Computed values

Crystal; Symmetry; Case; Theory; Remark; Result
MoWRh4; P-1, no. 2; -; HSE06; doubtful: it includes the strain energy of another functional's geometry; enthalpy of mixing ΔH_mix from the Cmcm end members MoRh2 and WRh2 -0.977 meV atom⁻¹
Ca3MgHg4As4; P1, no. 1; -; MACE-MPA-0 (machine-learned potential); -; volume 25.9 Å³ per atom
ZrMoN2; R-3, no. 148; -; HSE06; -; electronic density of states near the Fermi level (within about 0.4 eV) 0.217 states/eV per atom
YIrBi; P31m, no. 157; scandium on the yttrium site (ScY), 1 in 9; PBEsol; -; electronic density of states near the Fermi level (within about 0.4 eV) 0.458 states/eV per atom
Mg4LaY; F-43m, no. 216; hafnium on the yttrium site (HfY), 1 in 8; r2SCAN; -; electronic density of states near the Fermi level (within about 0.4 eV) 0.939 states/eV per atom
YBiSb4O8BrCl; I4mm, no. 107; -; SG4; -; average electron effective mass 0.25 m₀
Ca4As7P; Cm, no. 8; -; HSE06; doubtful: it includes the strain energy of another functional's geometry; enthalpy of mixing ΔH_mix from the P21/m end members CaAs2 and CaP2 6.523 meV atom⁻¹
Al4Te3SSe2; Cm; -; PBEsol; -; volume 30.9 Å³ per atom
IrCo6Ni5; Immm; -; PBEsol+DMFT; -; "maximum dynamically screened moment of a d shell in the paramagnetic state 1.054 μ_B; largest instantaneous d-electron local moment 1.694 μ_B; quasiparticle mass renormalisation 2.591"
MgCd2ZnSe4; P3m1, no. 156; -; r2SCAN; -; "lattice constant a 4.216 angstrom; lattice constant c 13.86 angstrom"
Ti2AlN MAX phase; -; hydrogen on the nitrogen site (HN), 1 in 8; MGGAC; -; electronic density of states near the Fermi level (within about 0.4 eV) 0.473 states/eV per atom
Mg2CdZnSe4; I-42m, no. 121; -; MACE-MPA-0 (machine-learned potential); -; "elastic stiffness c44 26.14 GPa; Hill-averaged Poisson ratio 0.327; polycrystalline P-wave velocity 4.099 km/s; speed of sound (shear waves, polycrystal) 2.080 km/s; elastic-constant Debye temperature T_D 231.5 K"
Mg2Cd3S5; R3m, no. 160; neutral vacancy on the sulfur sublattice (VS) (site 4 of 5), 30-atom cell; r2SCAN; -; "mean outward relaxation of the nearest neighbours around the defect -0.323 angstrom; maximum atomic displacement in the host lattice 0.430 angstrom"
Ti12Ir2CuNi; Fm-3, no. 202; -; SCAN+rVV10; -; electronic density of states near the Fermi level (within about 0.4 eV) 1.235 states/eV per atom
Fe7GaAl4; P-3m1, no. 164; (10-10) facet, 10.5 Å film; HISS; -; calculated bandgap 0.00 eV
CsMnF4; P4/n, no. 85; cadmium on the manganese site (CdMn), 1 in 4; r2SCAN; -; substitution energy E_sub 2.54 eV
RbCrCl3; C2/c, no. 15; (1 0 0) facet, 12.0 Å film; HSEsol; not the ground state; calculated bandgap 3.18 eV
ZrPdSn; P63/mmc, no. 194; (11-20) facet, 9.3 Å film; BEEF-vdW; -; electronic density of states near the Fermi level (within about 0.2 eV) 0.774 states/eV per atom
GaSF; R3m, no. 160; 2D slab, 3 layers; r²SCAN+D3(BJ); -; cleavage energy E_cl 0.99 J/m²
Mg5NiO6; C2/m, no. 12; neutral vacancy on the magnesium sublattice (VMg) (site 1 of 3), 36-atom cell, from the pure elements; r2SCAN; doubtful: two programs disagree under PBEsol; ΔE_f 6.64 eV
Ta3Si5C8; Pm, no. 6; neutral vacancy on the carbon sublattice (VC) (site 8 of 8), 32-atom cell, from the pure elements; PET-OMat-S (machine-learned potential); -; ΔE_f 0.99 eV
BaCo2Si2; I4/mmm; Ga substituting for Si, 1 in 10; r²SCAN+rVV10; -; electronic density of states near the Fermi level (within about 0.4 eV) 0.408 states/eV per atom
Mn3IrRhSe8; Cm, no. 8; -; r²SCAN+rVV10; not the ground state; magnetic moment 0.85 μB/atom
Ba3FeSb2O6; P-3m1, no. 164; neutral vacancy on the antimony sublattice (VSb), 36-atom cell, from the pure elements; r2SCAN; not the ground state; ΔE_f -0.17 eV